First-principles data

## monoclinic HfO2, oxygen self-interstitial neighboring a titanium atom occupying a hafnium lattice site, charge -1, spin 1/2, about C1 symmetry, nucleus: O with 1 O at 2.03 Å and 3 Hf at 2.08 to 2.22 Å, 2.03 Å from the atom with the most spin
HSE06 results
remark: this charge is never the stable one
p-orbital spin population in the atom's PAW sphere: 0.338 electrons

## sapphire (Al2O3), nitrogen atom occupying an oxygen lattice site neighboring a germanium atom occupying an aluminum lattice site, charge -1, spin 1/2, about C1 symmetry, nucleus: N with 1 Ge at 1.79 Å and 3 Al at 1.84 to 1.93 Å, part of the defect, 1.79 Å from the atom with the most spin
HSE06 results
remark: this charge is never the stable one
p-orbital spin population in the atom's PAW sphere: 0.069 electrons

## α-quartz GeO2, titanium atom occupying a germanium lattice site, charge +1, spin 1/2, about C1 symmetry, nucleus: O with 1 Ge at 1.76 Å and 1 Ti at 1.77 Å, 2.89 Å from the atom with the most spin
HSE06 results
remark: a lower, rearranged state exists
p-orbital spin population in the atom's PAW sphere: 0.059 electrons

## rutile SnO2 (P42/mnm), Al on Sn's site next to Ga on Sn's site, charge -1, spin 1/2, about Cs symmetry, nucleus: O with 1 Al at 2.09 Å, 1 Sn at 2.19 Å and 1 Ga at 2.23 Å, with the most spin
HSE06 results
p-orbital spin population in the atom's PAW sphere: 0.725 electrons

## bixbyite In2O3 (Ia-3), zinc atom occupying an indium lattice site neighboring a germanium atom occupying an indium lattice site, charge +1, spin 1/2, on the In site with 6 O at a mean 2.18 Å and the In site with 6 O at a mean 2.19 Å, about C1 symmetry, nucleus: O with 1 Zn at 2.19 Å and 3 In at 2.26 to 2.43 Å, with the most spin
HSE06 results
remark: a lower, rearranged state exists
p-orbital spin population in the atom's PAW sphere: 0.558 electrons

## monoclinic ZrO2 (P21/c), Se on O's site, charge +1, spin 1/2, on the O site with 3 Zr at a mean 2.09 Å, about C1 symmetry, nucleus: O with 3 Zr at 2.09 to 2.20 Å, 2.58 Å from the atom with the most spin
HSE06 results
remark: this charge is never the stable one
p-orbital spin population in the atom's PAW sphere: 0.035 electrons

## h-BN (P63/mmc), Al on B's site next to C on B's site, at the measured lattice, charge 0, spin 1/2, about C1 symmetry, nucleus: N with 1 C at 1.40 Å and 2 B at 1.43 to 1.46 Å, 1.4 Å from the atom with the most spin
HSE06 results
p-orbital spin population in the atom's PAW sphere: 0.001 electrons

## zircon-type HfSiO4, silicon vacancy neighboring a phosphorus atom occupying a silicon lattice site, charge 0, spin 1/2, about C1 symmetry, nucleus: O with 1 O at 1.31 Å, part of the defect and with the most spin
HSE06 results
p-orbital spin population in the atom's PAW sphere: 0.570 electrons

## β-Ga2O3 (C2/m), Be on Ga's site, charge 0, spin 1/2, on the Ga site with 4 O at a mean 1.84 Å, about Cs symmetry, nucleus: O with 1 Be at 1.98 Å and 2 Ga at 2.09 Å, with the most spin
HSE06 results
p-orbital spin population in the atom's PAW sphere: 0.725 electrons

## HfZrO4 (Pc), W on Hf's site next to interstitial H, polar orthorhombic phase, Hf and Zr in alternate (001) planes, charge -2, spin 1/2, about C1 symmetry, nucleus: O with 2 Zr at 2.11 to 2.26 Å, 1 Hf at 2.27 Å and 1 W at 2.29 Å, 2.29 Å from the atom with the most spin
HSE06 results
p-orbital spin population in the atom's PAW sphere: 0.006 electrons

## w-AlN, germanium atom occupying an aluminum lattice site neighboring a beryllium atom occupying an aluminum lattice site, charge +1, spin 1/2, about C1 symmetry, nucleus: N with 3 Al at 1.88 to 1.89 Å, with the most spin
HSE06 results
p-orbital spin population in the atom's PAW sphere: 0.488 electrons

## rutile TiO2 (P42/mnm), Ir on Ti's site, charge +3, spin 1, about D2h symmetry, nucleus: O with 1 Ir at 1.89 Å and 2 Ti at 2.10 Å, 1.89 Å from the atom with the most spin, mean of 2 alike
HSE06 results
remark: the ground state is unsure
p-orbital spin population in the atom's PAW sphere: -0.130 electrons

## rock-salt MgO, chromium atom occupying a magnesium lattice site, charge 0, spin 2, about D4h symmetry, nucleus: O with 1 Cr at 2.07 Å and 5 Mg at 2.12 to 2.13 Å, 2.07 Å from the atom with the most spin, mean of 2 alike
HSE06 results
p-orbital spin population in the atom's PAW sphere: 0.005 electrons

## α-quartz SiO2 (P3221), B on Si's site next to interstitial Li, charge -1, spin 1/2, about C1 symmetry, nucleus: O with 2 Si at 1.60 to 1.66 Å, 1.66 Å from the atom with the most spin
HSE06 results
remark: this charge is never the stable one
p-orbital spin population in the atom's PAW sphere: 0.007 electrons

## beta-Si3N4 (P63/m), Mg on Si's site next to Si on N's site, charge 0, spin 1/2, on the N site with 3 Si at a mean 1.73 Å, about Cs symmetry, nucleus: N with 3 Si at 1.72 to 1.76 Å, 1.76 Å from the atom with the most spin, mean of 2 alike
HSE06 results
p-orbital spin population in the atom's PAW sphere: 0.028 electrons

## hexagonal La2O3, nitrogen atom occupying an oxygen lattice site neighboring a nitrogen atom occupying an oxygen lattice site, charge -1, spin 1/2, on the O site with 6 La at a mean 2.73 Å and the O site with 4 La at a mean 2.39 Å, about Cs symmetry, nucleus: N with 4 La at 2.34 to 2.39 Å, part of the defect, 3.12 Å from the atom with the most spin
HSE06 results
remark: this charge is never the stable one
p-orbital spin population in the atom's PAW sphere: 0.040 electrons